Calculated properties

* TaNbW2S2O6 in Cm: PET-MAD-S 1.6 (machine-learned potential) highest Γ-point phonon frequency of the simulation cell 762.5 cm-1
* AlInGa2As4 in P-42m: vdW-DF-C09 highest Γ-point phonon frequency of the simulation cell 351.8 cm-1, mixing energy relative to InGa3As4 and Al3InAs4 in the P-43m structure 2.508 meV/atom
* Al3GaAs4 in P-43m: PET-MAD-S 1.6+D3(BJ) (machine-learned potential) highest Γ-point phonon frequency of the simulation cell 379.6 cm-1
* TaNbTe8 in P422: r2SCAN highest Γ-point phonon frequency of the simulation cell 215.1 cm-1
* CaPbHf2O6 in Pmm2: SevenNet-0+D3(BJ) (machine-learned potential) highest Γ-point phonon frequency of the simulation cell 776.0 cm-1
* Ba2SrPbSn4O12 in I4/mmm: SevenNet-l3i5 (machine-learned potential) highest Γ-point phonon frequency of the simulation cell 731.5 cm-1
* Bi3Sb in Fm-3m: PET-OMat-S (machine-learned potential) highest Γ-point phonon frequency of the simulation cell 51.12 cm-1
* KBa2AsBr2 in Amm2: PET-OMat-S (machine-learned potential) highest Γ-point phonon frequency of the simulation cell 199.0 cm-1
* MoWO6 in P4mm: PBE highest Γ-point phonon frequency of the simulation cell 990.2 cm-1
* RbK2AuO in P4/mmm: LAK highest Γ-point phonon frequency of the simulation cell 249.8 cm-1
* Bi3SbO4Br4, two-dimensional crystal: PET-OMat-S (machine-learned potential) highest Γ-point phonon frequency of the simulation cell 502.4 cm-1
* AlIn5N6 in P31m: r2SCAN highest Γ-point phonon frequency of the simulation cell 668.5 cm-1, mixing energy relative to AlN and InN in the P63mc structure 18.75 meV/atom
* Al3InN4 in Pmmm: MACE-MPA-0+D3(BJ) (machine-learned potential) highest Γ-point phonon frequency of the simulation cell 749.3 cm-1
* In2AlGaAsSb3 in Amm2: PBE+D3(BJ) highest Γ-point phonon frequency of the simulation cell 324.2 cm-1, mixing energy relative to In2Ga2AsSb3 and In2Al2AsSb3 in the Amm2 structure 6.334 meV/atom
* SnSiC2 in P-4m2: PBEsol highest Γ-point phonon frequency of the simulation cell 713.6 cm-1, mixing energy relative to SiC and SnC in the F-43m structure 94.93 meV/atom
* Ta3Nb2Si5 in Immm: PET-MAD-S 1.6 (machine-learned potential) highest Γ-point phonon frequency of the simulation cell 391.4 cm-1
* NaCl-type barium selenide: MACE-MPA-0+D3(BJ) (machine-learned potential) highest Γ-point phonon frequency of the simulation cell 118.9 cm-1
* Pb2ZrSnO6 in Fm-3m: SevenNet-l3i5 (machine-learned potential) highest Γ-point phonon frequency of the simulation cell 773.5 cm-1
* PtSe2 (platinum diselenide), two-dimensional crystal: PBE highest Γ-point phonon frequency of the simulation cell 225.8 cm-1
* rocksalt lead(II) selenide in Fm-3m: LDA highest Γ-point phonon frequency of the simulation cell 97.18 cm-1
* InVO4 in I41/a: PBEsol highest Γ-point phonon frequency of the simulation cell 812.0 cm-1
* SrCaHgSn in I-4m2: PBE highest Γ-point phonon frequency of the simulation cell 158.8 cm-1, mixing energy relative to Sr2HgSn and Ca2HgSn in the Fm-3m structure 8.762 meV/atom
* Si5C3 in P-43m: PBE highest Γ-point phonon frequency of the simulation cell 635.2 cm-1, ΔH_mix from the Fd-3m end members Si and C 156.5 meV/atom
* Al4Sb3P in P-43m: PBEsol highest Γ-point phonon frequency of the simulation cell 362.6 cm-1, mixing energy relative to AlP and AlSb in the F-43m structure 47.34 meV/atom